With DFT-LDA, we obtain for Zr substituting for Ta (site 1 of 2) in 6R-TaSe2 (space group R3m) (1 in 8) (remark: doubtful: the cells may differ in a second way, such as a distortion that only some of them made, so their differences needn't come from the stated change) a mean density of states in a window of roughly ±0.4 eV centred on EF of 0.501 states/eV per atom.
Calculations on a neutral Al vacancy defect (v_{Al}) (8-fold site) in intermetallic NbNi2Al3 (space group P4/mmm) (24-atom cell) with GGA-PBEsol yield a mean density of states in a window of roughly ±0.4 eV centred on EF of 0.519 states/eV per atom.
With OFR2, we obtain for a Pt-on-Li substitution (Pt_{Li}) in LiIrPb2O6 (lithium iridium lead oxide) (space group R3) (1 in 4) a mean density of states in a window of roughly ±0.4 eV centred on EF of 0.425 states/eV per atom.
With HISS, we obtain for Sn substituting for Al in ZrRhAl2 (space group P4/mmm) (1 in 16) a mean density of states in a window of roughly ±0.4 eV centred on EF of 0.412 states/eV per atom.
With AM05, we obtain for intermetallic Yb5Cu2Cd (space group Fmmm) a mean density of states in a window of roughly ±0.4 eV centred on EF of 0.567 states/eV per atom.
With r²SCAN, we obtain for a neutral Pt antisite on the Ni site (Pt_{Ni}) (site 4 of 4) in intermetallic Mn2PtNi9 (space group Cmmm) (24-atom cell) a mean density of states in a window of roughly ±0.4 eV centred on EF of 0.801 states/eV per atom, a spin polarization around the Fermi energy of -51.66 %, a total spin moment ms of the cell of 28.27 μB and a max. atomic spin moment ms of 3.690 μB.
With r²SCAN+SOC, we obtain for a neutral Zr antisite on the Ti site (Zr_{Ti}) (site 1 of 2) in Zr4Ti3N7 (zirconium titanium nitride) (space group P-1) (28-atom cell) a mean density of states in a window of roughly ±0.4 eV centred on EF of 0.367 states/eV per atom.
Calculations on a Hf-on-Ta substitution (Hf_{Ta}) (site 2 of 2) in Ta2WMoN4 (tantalum tungsten molybdenum nitride) (space group P2/m) (1 in 8) with GGA-PBEsol yield a mean density of states in a window of roughly ±0.4 eV centred on EF of 0.383 states/eV per atom.
Calculations on an Al-on-Fe substitution (Al_{Fe}) in intermetallic V3Fe (space group Pm-3n) (1 in 8) with r²SCAN yield a mean density of states in a window of roughly ±0.4 eV centred on EF of 0.814 states/eV per atom.
Calculations on a W-on-Ir substitution (W_{Ir}) in Cu3Au-type TiIr3 (4.17% W) with r²SCAN yield a mean density of states in a window of roughly ±0.4 eV centred on EF of 0.675 states/eV per atom.
With GGA-PBEsol, we obtain for a Sb-on-Sn substitution (Sb_{Sn}) in intermetallic Sc3Pd2NiSn3 (space group P31m) (1 in 9) a mean density of states in a window of roughly ±0.4 eV centred on EF of 0.418 states/eV per atom.
With HSE, we obtain for a Sn-on-Ga substitution (Sn_{Ga}) (4-fold site) in intermetallic YRh2Ga2 (space group Cmme) (1 in 12) a mean density of states in a window of roughly ±0.4 eV centred on EF of 0.386 states/eV per atom.
With r²SCAN, we obtain for Al substituting for Ti in δ′-Ti2N (space group I41/amd) (1 in 20) a mean density of states in a window of roughly ±0.4 eV centred on EF of 0.457 states/eV per atom.
Calculations on a Ni-on-Rh substitution (Ni_{Rh}) in intermetallic Sr2Rh2Ga3 (space group C2/m) (1 in 8) with HSE (remark: doubtful: the cells may differ in a second way, such as a distortion that only some of them made, so their differences needn't come from the stated change) yield a mean density of states in a window of roughly ±0.4 eV centred on EF of 0.330 states/eV per atom.
With MVS, we obtain for an In-on-Ti substitution (In_{Ti}) in intermetallic TiAl2 (space group Cmmm) (1 in 12) a mean density of states in a window of roughly ±0.4 eV centred on EF of 0.438 states/eV per atom.
Calculations on intermetallic ReIr4 (space group I4/m) with TASK yield a mean density of states in a window of roughly ±0.4 eV centred on EF of 0.802 states/eV per atom.